Computed values

## CaPtPb₂O₆ (Cmmm), neutral missing lead atom, 30-atom host supercell, chemical potentials taken from the elemental phases
PET-OMAD-S (machine-learned potential) results
E_form: 5.18 eV

## Ba2CuWO6 (I4/mmm), neutral O interstitial, 30-atom cell, from the pure elements
GGA-PBEsol results
E_form: 1.75 eV

## InNiGe (F-43m), neutral germanium antisite on the indium site, 24-atom host supercell, chemical potentials taken from the elemental phases
r²SCAN+rVV10 results
E_form: -0.01 eV

## Ir₄CuGa₃ (I4/mmm), neutral gallium antisite on the copper site, 32-atom host supercell, chemical potentials taken from the elemental phases
HSE results
remark: doubtful: it includes the strain energy of another functional's geometry
E_form: -1.48 eV

## LiYbCu₂P₂ (P-3m1), neutral phosphorus antisite on the copper site, 24-atom host supercell, chemical potentials taken from the elemental phases
GGA-PBEsol results
E_form: 1.58 eV

## CaIn6Ga (P4/mmm), neutral In vacancy (site 2 of 2), 32-atom cell, from the pure elements
r²SCAN+SOC results
E_form: 0.58 eV

## CaMg₈Al₄ (C2/m), neutral oxygen interstitial defect, 26-atom host supercell, chemical potentials taken from the elemental phases
HSE results
remark: doubtful: it includes the strain energy of another functional's geometry
E_form: -4.74 eV

## CaC₆ (P6₃/mmc), neutral missing calcium atom, 42-atom simulation cell, Ca-rich chemical potentials
SCAN+rVV10 results
remark: doubtful: it includes the strain energy of another functional's geometry
E_form: 0.94 eV

## AgAu2InSb2 (P-4m2), neutral Sb vacancy (site 2 of 2), 24-atom cell, from the pure elements
r²SCAN results
E_form: 0.83 eV

## Ti₂Ru₃RhAl₂ (Pmm2), neutral titanium antisite on the ruthenium site (next to 2 Al and 6 Ti), 32-atom host supercell, chemical potentials taken from the elemental phases
GGA-PBEsol results
E_form: 1.57 eV

## Sr₄PtPd₅P₆ (Immm), neutral missing palladium atom (site 3 of 3), 32-atom host supercell, chemical potentials taken from the elemental phases
HSE results
remark: doubtful: it includes the strain energy of another functional's geometry
E_form: 1.37 eV

## In₂Ga₄As₅Sb (C2), neutral native arsenic interstitial, 24-atom host supercell, chemical potentials taken from the elemental phases
HSE results
remark: doubtful: it includes the strain energy of another functional's geometry
E_form: 3.03 eV

## Ti6AlAs2 (P31m), neutral Ti vacancy (11-fold site), 27-atom cell, from the pure elements
PET-OMAD-S (machine-learned potential) results
remark: doubtful: a label or description may not fit the structure that was computed
E_form: 0.32 eV

## RuIr₂Co (I-4m2), neutral missing ruthenium atom, 32-atom host supercell, chemical potentials taken from the elemental phases
HSE results
remark: doubtful: it includes the strain energy of another functional's geometry
E_form: -6.64 eV

## Y₈As₃PS₃ (R-3m), neutral phosphorus antisite on the sulfur site, 30-atom host supercell, chemical potentials taken from the elemental phases
DFT-LDA results
remark: doubtful: it includes the strain energy of another functional's geometry
E_form: 1.02 eV

## LaAgSeTe (P2₁/c), neutral tellurium antisite on the selenium site, 32-atom host supercell, chemical potentials taken from the elemental phases
PET-OMat-S (machine-learned potential) results
E_form: 0.82 eV

## CaIn₅O₈ (F-43m), neutral missing calcium atom, 56-atom host supercell, chemical potentials taken from the elemental phases
HSE results
remark: doubtful: it includes the strain energy of another functional's geometry
E_form: 4.25 eV

## Mg₂PdGa₈ (P4/mmm), neutral native gallium interstitial, 33-atom host supercell, chemical potentials taken from the elemental phases
GGA-PBEsol results
E_form: 0.73 eV

## La₂HfO₅ (C2/c), neutral missing oxygen atom (site 3 of 3), 48-atom host supercell, chemical potentials taken from the elemental phases
GGA-PBEsol results
E_form: 6.40 eV

## W₃RhB₃ (Cmcm), neutral native boron interstitial, 42-atom host supercell, chemical potentials taken from the elemental phases
vdW-DF2 results
remark: doubtful: it includes the strain energy of another functional's geometry
E_form: 4.21 eV

## RhPt₂Zn₄ (I4/mmm), neutral nitrogen interstitial defect, 28-atom host supercell, chemical potentials taken from the elemental phases
GGA-PBEsol results
E_form: 2.42 eV

## Rh₃CuAl₂ (P4/mmm), neutral missing aluminum atom, 24-atom host supercell, chemical potentials taken from the elemental phases
BEEF-vdW results
remark: doubtful: it includes the strain energy of another functional's geometry
E_form: 3.66 eV

## Ga4AsBi3 (P-43m), neutral Bi-on-As antisite, 32-atom cell, from the pure elements
r²SCAN results
E_form: 0.50 eV

## Hf6C3N2O (P-1), neutral C vacancy (site 2 of 2), 36-atom cell, from the pure elements
PET-OMat-S (machine-learned potential) results
E_form: 2.34 eV

## Ga₆P₃AsSb₂ (P3m1), neutral missing gallium atom (site 4 of 6), 36-atom host supercell, chemical potentials taken from the elemental phases
PET-OMat-S (machine-learned potential) results
E_form: 3.61 eV

## Sc3RhAu2 (P4/mmm), neutral Rh vacancy, 24-atom cell, from the pure elements
r²SCAN results
E_form: 2.58 eV

## Ni₇Ge₄ (P-6m2), neutral nickel antisite on the germanium site (10-fold site), 33-atom simulation cell, Ni-rich chemical potentials
DFT-LDA results
remark: doubtful: it includes the strain energy of another functional's geometry
E_form: -0.28 eV

## ZrSn₃S₇Se (P3m1), neutral lithium interstitial defect, 36-atom host supercell, chemical potentials taken from the elemental phases
r²SCAN-L results
remark: doubtful: it includes the strain energy of another functional's geometry
E_form: -1.45 eV

## CuPt-type PdAg, neutral silver antisite on the palladium site, 32-atom simulation cell, Pd-rich chemical potentials
r²SCAN results
E_form: 0.19 eV

## CdZn2Se3, neutral Zn vacancy in a sheet, 36-atom cell, from the pure elements
HSE results
remark: doubtful: it includes the strain energy of another functional's geometry
E_form: 3.42 eV

## FeCoNi₄ (Pmm2), neutral missing cobalt atom, 36-atom host supercell, chemical potentials taken from the elemental phases
r²SCAN results
E_form: 1.76 eV

## MgZr₆Bi₂ (P31m), neutral magnesium antisite on the zirconium site (12-fold site), 27-atom host supercell, chemical potentials taken from the elemental phases
DFT-LDA results
remark: doubtful: it includes the strain energy of another functional's geometry
E_form: 0.27 eV